First-principles data

When a random atom in amorphous InGaZnO<sub>4</sub> with a low mass density of 4.75 g cm⁻³ (pristine) is calculated with HSE06 ΔSCF on r²SCAN geometries (remark: not checked against measurements; a learned potential made the glass), the core-level In 3d binding-energy shift (relative to its element's mean in the defect-free film, highest of 16 sites) is 0.43 eV, the scatter (1σ) of the core-level In 3d binding-energy shift (over 16 sites) is 0.28 eV, the core-level O 1s binding-energy shift (relative to its element's mean in the defect-free film, mean over 64 sites) is -0.04 eV, the core-level O 1s binding-energy shift (relative to its element's mean in the defect-free film, lowest of 64 sites) is -0.91 eV, the core-level O 1s binding-energy shift (relative to its element's mean in the defect-free film, highest of 64 sites) is 0.85 eV and the scatter (1σ) of the core-level O 1s binding-energy shift (over 64 sites) is 0.38 eV.
When an In atom (with a share of the trapped electrons; neighbours O at 2.17, 2.25, 2.26 and 2.33 Å; nearest metal In at 3.12 Å; 1.92 Å from the defect) at an O vacancy (charge 0; the missing O was bonded to 3 In; nearest metals In at 1.9 Å, In at 2.4 Å, In at 3.1 Å, In at 3.7 Å and In at 3.8 Å) in amorphous In2O3 is calculated with r²SCAN ΔSCF (remark: not checked against measurements; a learned potential made the glass; the structure isn't a minimum in HSE06; it may ionize in a larger cell; includes a lasting rearrangement of the glass), the core-level In 3d binding-energy shift (relative to its element's mean in the defect-free film) is -0.43 eV.